Computed values

1. zinc(II) oxide, complex of F at the O position and a Zn monovacancy (F(O)–V(Zn)), net spin 1 μB at charge 0 and 0 μB at charge -1: HISS + one-dimensional multiphonon theory with HSE06 coupling (remark: from an extrapolated curve; near or past the s-wave limit, so it only shows fast capture; such values missed their lab check badly, and real capture can be far faster) direct multiphonon capture cross-section at 300 K (hole capture at charge -1) 3.8e-13 cm²
2. zinc-blende carborundum, Mg at the Si position (Mg(Si)), 3C polytype, charge -1, spin 1/2, about C3v symmetry, nucleus: Si with 4 C at 1.88 to 1.89 Å, 4.59 Å from the atom with the most spin, mean of 3 alike: r²SCAN on HSE06 geometries net spin on the atom (in its Voronoi cell) 0.005 electrons
3. (0001) surface of α-Al2O3, hydroxylated with 15.3 bridging OH per nm², reaction O-Ta(NtBu)(NEt2)2* + H2O → O-Ta(NtBu)(NEt2)(OH)* + HNEt2 (co-reactant's ligand exchange; following O-H* + Ta(NtBu)(NEt2)3 → O-Ta(NtBu)(NEt2)2* + HNEt2; the grafted Ta is bonded to one O and two OH of the surface), 1.37 nm² cell: r²SCAN+rVV10 (remark: charges from the smooth valence density) Bader charge of the reacting Ta atom at the transition state 2.57 e, Bader charge of the reacting N atom at the transition state -1.28 e, Bader charge of the reacting O atom at the transition state -1.28 e, Bader charge of the reacting H atom at the transition state 0.56 e
4. germanium, complex of a substitutional Bi dopant and a substitutional C dopant (Bi(Ge)–C(Ge)), at the measured lattice, charge 0, spin 1/2, about C3v symmetry, nucleus: Ge with 4 Ge at 2.44 to 2.46 Å, 3.65 Å from the atom with the most spin, mean of 3 alike: r²SCAN on HSE06 geometries net spin on the atom (in its Voronoi cell) 0.013 electrons
5. (101)-oriented α-cristobalite SiO2 with 4.9 single surface silanol groups per square nanometer, etch step (*O)3Si(OCH3) + HF(g) → (*O)2SiF(OCH3) + *OH (HF breaking the Si-O back bond), 1.63 nm² cell: r²SCAN+rVV10 (remark: the product has a lower form; charges from the smooth valence density) total Bader charge of the atoms that came from the gas (with the products adsorbed) -0.17 e
6. monoclinic hafnium dioxide, complex of Mg at the Hf position and Ta at the Hf position (Mg(Hf)–Ta(Hf)), charge -1, atom: Ta with 7 O at 1.90 to 2.24 Å, part of the defect: r2SCAN meta-GGA Bader charge of Ta (ground state) 2.92 e
7. amorphous In-Ga-Zn oxide (In:Ga:Zn = 1:3:6), O atom (bonded to 2 Ga and 1 Zn; 3.84 Å from the defect) at interstitial H (charge -1; as H on metal; nearest metals Zn at 1.6 Å, Zn at 1.7 Å, Zn at 2.9 Å, Zn at 3.1 Å and Zn at 3.2 Å): HSE06 on r²SCAN geometries (remark: such values missed their lab check; a learned potential made the glass; usually not the lowest form at this charge; includes a lasting rearrangement of the glass) quadrupole coupling C_Q of ¹⁷O 4.77 MHz
8. a free-standing (010) film of 6 cation layers cut from antipolar orthorhombic (Pbca) Hf0.5Zr0.5O2, indexed on a 10.0 × 5.2 × 5.1 Å cell, Hf and Zr in alternate planes, with 2 × (O replaced by 2 F) on each face per 51 Å² cell: r²SCAN+rVV10 (remark: not checked against measurements) surface energy (mean of both faces, relative to the crystal and free HF and H2O at 0 K) 0.11 J/m2, energy relative to the bulk monoclinic (P21/c) phase and free HF and H2O at 0 K 50.8 meV per cation, energy of the crystal that it was cut from relative to the bulk monoclinic (P21/c) phase 21.6 meV per cation, magnitude of the difference between its faces' vacuum levels 0.17 eV
9. oxo-transfer reaction Pt(CH3)2(CO) + N2O → PtO(CH3)2(CO) + N2 in the gas phase: ωB97M-V//ωB97X-D3(BJ) Eckart tunneling factor at the highest transition state (100 °C) 1.4, Eckart tunneling factor at the highest transition state (200 °C) 1.2, Eckart tunneling factor at the highest transition state (300 °C) 1.1, Eckart tunneling factor at the highest transition state (400 °C) 1.1
10. manganese at the Σ13 (31-40)[0001] symmetric tilt boundary of hexagonal close-packed Ru, one solute atom per 0.83 nm²: r2SCAN meta-GGA (remark: not checked against measurements; the host has moments that may be an artifact) free-surface segregation energy from a substitutional site in bulk Ru (negative if bound) (solute left where the cleavage finds it) -0.99 eV
11. perovskite SrHfO3 with 2 K for Sr and 1 O vacancy in 8 formula units, lowest arrangement found, stress-free, space group Pm: DFT (PBEsol) (remark: not checked against measurements) lowest zone-center optical phonon (39-atom cell, no LO-TO splitting) 40 cm-1, highest zone-center optical phonon (39-atom cell, no LO-TO splitting) 871 cm-1
12. hafnon (hafnium orthosilicate), complex of P at the Si position and P at the Si position (P(Si)–P(Si)), charge 0, C1 symmetry, local vibrational mode: the only one: r2SCAN meta-GGA (remark: the structure may be metastable in r2SCAN; may lie within the host's longitudinal optical band) share of the mode's kinetic energy (on the defect's P with the shorter distance to its nearest O) 0.29, share of the mode's kinetic energy (on an O 1.53 Å from the defect's P) 0.20, share of the mode's kinetic energy (on an O 1.54 Å from the defect's P, the highest in share of 3 such) 0.10, share of the mode's kinetic energy (on an O 1.54 Å from the defect's P, the 2nd highest in share of 3 such) 0.08, share of the mode's kinetic energy (on an O 1.54 Å from the defect's P, the 3rd highest in share of 3 such) 0.06, angle of the motion from the c axis (for the defect's P with the shorter distance to its nearest O) 11 degrees
13. monoclinic gallia, complex of S at the O position and an O monovacancy (S(O)–V(O)), on the O site with 3 Ga neighbours at a mean 1.91 Å and the O site with 4 Ga neighbours at a mean 2.01 Å, net spin 1 μB at charge +3 and 0 μB at charge +2: HISS (remark: one charge is never the lowest (negative U); the same atoms are lower as another defect; the pair isn't bound at some charges; from an extrapolated curve; such barriers missed their lab check, and real ones can be far lower) classical capture barrier from the configuration-coordinate curves (electron capture at charge +3) 1.31 eV
14. O interstitial near the amorphous Al2O3/bixbyite In2O3(001) interface, 0.4 Å into the amorphous Al2O3 from interface 2, bonded to 2 Al + 1 In at charge +2, bonded to 4 Al at charge -2: HISS (remark: one site in one model; the defect moves or rebonds away from this site; its depth differs with its charge; the same calculation in HSE06 missed its lab check) effective correlation energy U (charge 0) 1.45 eV, effective correlation energy U (charge -1) -0.06 eV
15. amorphous InGaZnO4 with a surface OH concentration of 6.9 per nm², reaction O-Hf(C5H5)(NMe2)2* + H2O → O-Hf(C5H5)(NMe2)(OH)* + HNMe2 (co-reactant's ligand exchange; following O-H* + HfCp(NMe2)3 → O-Hf(C5H5)(NMe2)2* + HNMe2; the grafted Hf is bonded to two O of the surface), 1.16 nm² cell: transition-state theory on r²SCAN+rVV10 (remark: this method missed its lab check on barriers; a higher saddle may lie on the way; a lower path may exist; one patch of a glass that a learned potential made; the products lie above the transition state; the saddle may be that of another motion) log10 of the rate constant of crossing the barrier in s⁻¹ (from the adsorbed state, 400 °C) 8.6
16. fcc Cu Σ13 (320)[001] symmetric tilt grain boundary containing Ta, one solute atom per 0.69 nm²: DFT (PBEsol) (remark: only its sign in r2SCAN was checked against measurements) Rice-Wang change in the work of separation per solute atom (negative if embrittling) (solute left where the cleavage finds it) 1.58 eV